[HSE06] hexagonal Y3CuSiSe7 (space group P6_3): computed VBM–CBM gap = 2.43 eV
[r²SCAN] tetragonal PdAu17In36 (space group P4/mmm): shear modulus G = 23 GPa, modulus of elasticity in tension = 62 GPa
[r²SCAN] triclinic Cs16Rb8La8H4OF42 (001) (space group P1): E_surf = 0.26 J/m2
[r2SCAN+U] orthorhombic Mn2GeO4 (space group Pbam): formation enthalpy = -1.99 eV per atom
[r²SCAN] triclinic RbHg4In2Ga3Se6S6 (space group P1): net magnetization = 0.00 μB/atom
[r2SCAN+rVV10] tetragonal NaCu2AsSe4 (space group I-42m): V/N = 23.2 A^3/atom
[r2SCAN+rVV10] monoclinic GaAl2As3 (space group Cc): density = 4.26 g/cm^3, energy relative to the most stable decomposition products = 4 meV atom⁻¹, atomization energy per atom = 3.83 eV per atom
[RPBE] IrPd3Sb4 (space group P-3m1), (10-10) surface, slab: large: energy of hydrogen adsorption with the revised Perdew–Burke–Ernzerhof (RPBE) functional = -0.20 eV, energy of sulfur adsorption with the revised Perdew–Burke–Ernzerhof (RPBE) functional = -0.20 eV, DFT-RPBE ΔΔE_ads(H − S) = -0.01 eV
[r²SCAN] tetragonal LaScSb (space group I4/mmm): largest atomic magnetic moment = 0.66 μB, saturation magnetization = 0.24 T, magnitude of the spin polarisation of the Fermi-level density of states = 28 %, FM stabilisation energy against the most favourable competing order = 6.8 meV per magnetic atom
[r²SCAN] CsIr2Si2 (space group I4/mmm): density = 7.84 g/cm^3, atomization energy per atom = 5.36 eV per atom, Fermi-level density of states = 0.49 per eV per atom
[DD-r2SCANH with spin-orbit coupling] hexagonal Ba2ZrNbO6 (space group P-6m2): E_g^dir − E_g (DD-r2SCANH) = 0.58 eV
[r²SCAN] Nb2GaC MAX phase (space group P6_3/mmc), He interstitial defect (He_i): interstitial helium binding energy = -2.96 eV, relaxation volume of one He interstitial = 7.3 Å3, total magnetic moment of the cell with one extra He atom relative to the pristine cell = 0.00 μB